[GGA-PBEsol] InAl4P2As3 (Cm) (remark: doubtful): average electron effective mass = 0.32 m₀